{"formula": "silicon dangling bond back-bonded to one silicon and two germanium atoms near the interface of HfO₂/SiO₂ on Si₀.₇₅Ge₀.₂₅(001) biaxially strained to match silicon", "case": "0.6 Å into the Si0.75Ge0.25 from interface 4, the lower (001) face of Si0.75Ge0.25 against SiO2, total charge 0, reaction: Si-H + HF → Si-F + H2", "xc": "r2SCAN+rVV10 + transition-state theory with a kT/h prefactor", "remark": "one path at one site in one model; the products have a lower arrangement; not checked against measurements", "log10 of the zero-point-corrected reverse rate per second (at 125 °C)": -10.9, "log10 of the zero-point-corrected reverse rate per second (at 400 °C)": -0.9}
{"formula": "aminated monoclinic HfO2(001), with 3.8 bridging NH2 and 3.8 bridging OH per nm²", "case": "band of the antisymmetric Hf-O stretch of OH bonded to two Hf (mixed with the skeletal bend at Hf bonded to N and six O; 4 modes per cell), 1.1 nm² cell", "xc": "r2SCAN+rVV10", "remark": "such values missed their lab check in r2SCAN+rVV10; less sure, as it couples to atoms that were held", "harmonic wavenumber of the band's lowest mode [cm-1]": 523, "harmonic wavenumber of the band's highest mode [cm-1]": 540}
{"formula": "amorphous SiO2 with 4.1 OH per nm²", "case": "band of the O-C stretch of CH3 bonded to O (mixed with the bend of OH bonded to Si; skeletal bend at Si bonded to C and three O; 2 modes per cell) at the reacting site after the step O-H* + Si(nPr)(OMe)3 → O-Si(nPr)(OMe)2* + MeOH, 1.5 nm² cell", "xc": "rev-vdW-DF2", "remark": "such values missed their lab check in r2SCAN+rVV10; one small patch, and a learned potential made the glass; the product may have lower forms", "harmonic wavenumber (intensity-weighted mean) [cm-1]": 1064}
{"formula": "a free-standing (011) film of 3 cation layers cut from non-polar orthorhombic (Pbcn) ZrO2", "case": "indexed on a 5.0 × 5.6 × 5.2 Å cell, bare", "xc": "r2SCAN+rVV10", "remark": "not checked against measurements; the Pbcn crystal isn't quite a minimum; the film left that phase as it relaxed, and what it became depends on the search", "spacing between cation layers 1 and 2 (counted from the surface, mean of both faces) [Å]": 1.607}